compound & symmetry & case & theory & remark & highest Γ-point phonon frequency [cm-1] \\
\hline
RbNaCa2AsSb & P4mm & - & DFT-PBEsol & without LO-TO splitting & 216 \\
SeS (selenium monosulfide) & P1, no. 1 & under biaxial strain of +3% in the (010) plane & PET-MAD-S 1.6+D3(BJ) (machine-learned potential) & doubtful: it relaxed to a cell whose proportions differ from the given one's by over 8%; without LO-TO splitting & 437 \\
Ba$_3$S$_2$Te & P-3m1, no. 164 & - & PBEsol+D3(BJ) & without LO-TO splitting & 227 \\
ordered Sn$_{0.375}$Si$_{0.625}$ & R3m, no. 160 & at 4 GPa & DFT-PBEsol & without LO-TO splitting & 480 \\